Simulation summary

| formula | space group | functional | estimated Stokes shift of the Eu²⁺ emission [eV] | estimated FWHM of the Eu²⁺ emission band at 300 K [meV] |
|---|---|---|---|---|
| NaLiCaI4 | P2/m | r2SCAN+U ΔSCF estimate (by force constants at a structure that a learned potential relaxed and DFT didn't) | 0.17 | 158 |
| BaBrCl | P4/nmm | an estimate of Eu²⁺'s light (r2SCAN+U ΔSCF and a learned potential's force constants) | 0.10 | 120 |
| strontium thioaluminate (SrAl2S4) | Cccm | an estimate of Eu²⁺'s light (r2SCAN+U ΔSCF and a learned potential's force constants) | 0.12 | 140 |
| MgSr2Br6 | P21/c | an estimate of Eu²⁺'s light (r2SCAN+U ΔSCF and a learned potential's force constants) | 0.16 | 153 |